Computed values

We ran r2SCAN meta-GGA on GaSb (gallium antimonide) (F-43m) (under [111] uniaxial compressive stress) (remark: not checked against measurements; in r2SCAN an instability sets in before the peak) and found that its first-peak true compressive stress of the perfect crystal is 15.5 GPa, its engineering compression strain ε_peak corresponding to the peak stress is 18 % and its theoretical strength as a fraction of the modulus of elasticity E is 0.152. When AlAs (aluminum arsenide) (F-43m) (under [111] uniaxial compressive stress) is calculated with DFT (PBEsol) (remark: not checked against measurements; in r2SCAN an instability sets in before the peak), the first-peak true compressive stress of the perfect crystal is 18.9 GPa and the engineering compression strain ε_peak corresponding to the peak stress is 21.1 %. When BAs (boron arsenide) (F-43m) (under [111] uniaxial compressive stress) is calculated with DFT (PBEsol) (remark: not checked against measurements), the first-peak true compressive stress of the perfect crystal is 81.4 GPa and the engineering compression strain ε_peak corresponding to the peak stress is 22 %.